With HSE06, we obtain for tetragonal Si₃C₂Ge (I-4m2) (+3% biaxial strain in the (100) plane, other dimensions held) a computed VBM–CBM gap of 0.00 eV.

Calculations on cubic Hf₃TaCN₃ (Pm-3m) with HSE06 yield a computed VBM–CBM gap of 0.00 eV.

With TM, we obtain for InGa3NAs3 (Pm) a computed VBM–CBM gap of 0.00 eV.

As measured, ZrS2 (P-3m1) has a band gap of 1.7 eV. Calculations on ZrS2 (C2/m) with HSE06 yield a computed VBM–CBM gap of 1.79 eV.

Calculations on pyrite-type SiN₂ (+1.2% biaxial strain in the (001) plane) with HSE06 yield a computed VBM–CBM gap of 6.60 eV.

With AM05, we obtain for Rb2H2S (C2/c) a computed VBM–CBM gap of 3.23 eV.

Calculations on triclinic BaPtS₆ (P-1) with PBEsol yield a computed VBM–CBM gap of 1.22 eV.

With HISS, we obtain for WRuIr2 (P4/mmm) (on the lattice of WRuNi2) a computed VBM–CBM gap of 0.00 eV.

Calculations on AuAlS2 (R-3m) with HSE06 yield a computed VBM–CBM gap of 2.51 eV.

As measured, unstrained MgSe (zinc blende, F-43m) has a band gap of 4.05 eV (300 K). With HSE06, we obtain for rhombohedral MgSe (magnesium selenide) (R3m) (+3% uniaxial strain along [1-100], other dimensions held) a computed VBM–CBM gap of 3.43 eV.

With HSE06, we obtain for trigonal BaInGeH (P3m1) (on the lattice of SrInGeH) a computed VBM–CBM gap of 0.91 eV.

With HISS, we obtain for cubic RhSi₂ (Fm-3m) a computed VBM–CBM gap of 0.00 eV.